## Co(VO)2(PO4)2·4H2O (P-1), at 300 K
r2SCAN+U results
frequency below which heat is carried in 100 nm grains (50%): 105 cm-1
frequency below which heat is carried in 100 nm grains (90%): 333 cm-1

## Co2B2O5 (P-1), at 300 K
r2SCAN+U results
frequency below which heat is carried in 100 nm grains (50%): 87 cm-1
frequency below which heat is carried in 100 nm grains (90%): 207 cm-1

## AlVO3 (P21/m), at 300 K
r2SCAN+U results
frequency below which heat is carried in 100 nm grains (50%): 159 cm-1
frequency below which heat is carried in 100 nm grains (90%): 341 cm-1

## ZrSn2Se4 (Pbam), at 300 K
r2SCAN+rVV10 results
frequency below which heat is carried in 100 nm grains (50%): 48 cm-1
frequency below which heat is carried in 100 nm grains (90%): 133 cm-1

## YTiSbO6 (P-31c), at 300 K
r²SCAN results
frequency below which heat is carried in 100 nm grains (50%): 86 cm-1
frequency below which heat is carried in 100 nm grains (90%): 231 cm-1

## orthorhombic SiAs2 (Pbam), at 300 K
r2SCAN+rVV10 results
frequency below which heat is carried in 100 nm grains (50%): 76 cm-1
frequency below which heat is carried in 100 nm grains (90%): 139 cm-1

## Ca3CoScO6 (R-3c), at 600 K
r2SCAN+U results
frequency below which heat is carried in 100 nm grains (50%): 124 cm-1
frequency below which heat is carried in 100 nm grains (90%): 353 cm-1

## CaTe2O5 (Pbcn), at 300 K
r²SCAN results
frequency below which heat is carried in 100 nm grains (50%): 44 cm-1
frequency below which heat is carried in 100 nm grains (90%): 247 cm-1

## NaGeNbO5 (P21/c), at 300 K
r²SCAN results
frequency below which heat is carried in 100 nm grains (50%): 63 cm-1
frequency below which heat is carried in 100 nm grains (90%): 330 cm-1

## ZnMnAsO6 (P-31c), at 300 K
r2SCAN+U results
frequency below which heat is carried in 100 nm grains (50%): 97 cm-1
frequency below which heat is carried in 100 nm grains (90%): 275 cm-1

## Ba4NiSbO8 (Cmmm), at 600 K
r2SCAN+U results
frequency below which heat is carried in 100 nm grains (50%): 58 cm-1
frequency below which heat is carried in 100 nm grains (90%): 281 cm-1

## AmI2 (P21/c), at 300 K
r2SCAN+rVV10 results
frequency below which heat is carried in 100 nm grains (50%): 24 cm-1
frequency below which heat is carried in 100 nm grains (90%): 71 cm-1

## ScIn2VO6 (R3), at 600 K
r2SCAN+U results
frequency below which heat is carried in 100 nm grains (50%): 82 cm-1
frequency below which heat is carried in 100 nm grains (90%): 237 cm-1

## TlInS2-III (P63/mmc), at 300 K
r²SCAN results
frequency below which heat is carried in 100 nm grains (50%): 78 cm-1
frequency below which heat is carried in 100 nm grains (90%): 188 cm-1

## lizardite (Mg3Si2O5(OH)4) (P31m), at 300 K
r2SCAN+rVV10 results
frequency below which heat is carried in 100 nm grains (50%): 122 cm-1
frequency below which heat is carried in 100 nm grains (90%): 269 cm-1

## X1-Nd2SiO5, at 300 K
r²SCAN results
frequency below which heat is carried in 100 nm grains (50%): 64 cm-1
frequency below which heat is carried in 100 nm grains (90%): 209 cm-1

## 12R-Ba4CeMn3O12, at 300 K
r2SCAN+U results
frequency below which heat is carried in 100 nm grains (50%): 91 cm-1
frequency below which heat is carried in 100 nm grains (90%): 292 cm-1

## Ba4Mn3HfO12 (R-3m), at 300 K
r2SCAN+U results
frequency below which heat is carried in 100 nm grains (50%): 79 cm-1
frequency below which heat is carried in 100 nm grains (90%): 303 cm-1

## CuV2O6 (C2/c), at 300 K
r²SCAN results
frequency below which heat is carried in 100 nm grains (50%): 113 cm-1
frequency below which heat is carried in 100 nm grains (90%): 683 cm-1

## β-Ti2Se, at 600 K
r²SCAN results
frequency below which heat is carried in 100 nm grains (50%): 90 cm-1
frequency below which heat is carried in 100 nm grains (90%): 172 cm-1

## CoU2O6 (P321), at 600 K
r2SCAN+U results
frequency below which heat is carried in 100 nm grains (50%): 51 cm-1
frequency below which heat is carried in 100 nm grains (90%): 136 cm-1

## K2SrCeSe4 (P2/m), at 600 K
r2SCAN+rVV10 results
frequency below which heat is carried in 100 nm grains (50%): 58 cm-1
frequency below which heat is carried in 100 nm grains (90%): 123 cm-1

## Cu2ZnSnTe2Se2 (Fmm2), at 300 K
r2SCAN+rVV10 results
frequency below which heat is carried in 100 nm grains (50%): 45 cm-1
frequency below which heat is carried in 100 nm grains (90%): 89 cm-1

## Mn2Pt2O7 (Fd-3m), at 300 K
r2SCAN+U results
frequency below which heat is carried in 100 nm grains (50%): 93 cm-1
frequency below which heat is carried in 100 nm grains (90%): 269 cm-1

## BaPr2MnS5 (I4/mcm), at 300 K
r²SCAN results
frequency below which heat is carried in 100 nm grains (50%): 48 cm-1
frequency below which heat is carried in 100 nm grains (90%): 161 cm-1

## KMnAs (P4/nmm), at 300 K
r2SCAN+rVV10 results
frequency below which heat is carried in 100 nm grains (50%): 74 cm-1
frequency below which heat is carried in 100 nm grains (90%): 143 cm-1

## MgZrPt2Sb2 (I-42d), at 300 K
r²SCAN results
frequency below which heat is carried in 100 nm grains (50%): 58 cm-1
frequency below which heat is carried in 100 nm grains (90%): 115 cm-1

## Tb2Cu(SO4)2(TeO3)2 (P-1), at 600 K
r²SCAN results
frequency below which heat is carried in 100 nm grains (50%): 48 cm-1
frequency below which heat is carried in 100 nm grains (90%): 404 cm-1

## ZrSnO4 (Cmmm), at 600 K
r²SCAN results
frequency below which heat is carried in 100 nm grains (50%): 119 cm-1
frequency below which heat is carried in 100 nm grains (90%): 288 cm-1

## Ca2(CN2)F2 (P-3m1), at 600 K
r²SCAN results
frequency below which heat is carried in 100 nm grains (50%): 122 cm-1
frequency below which heat is carried in 100 nm grains (90%): 242 cm-1

## K2Li14Pb3O14 (Immm), at 300 K
r²SCAN results
frequency below which heat is carried in 100 nm grains (50%): 55 cm-1
frequency below which heat is carried in 100 nm grains (90%): 309 cm-1

## CuNiAuO4 (Imma), at 300 K
r2SCAN+U results
frequency below which heat is carried in 100 nm grains (50%): 68 cm-1
frequency below which heat is carried in 100 nm grains (90%): 228 cm-1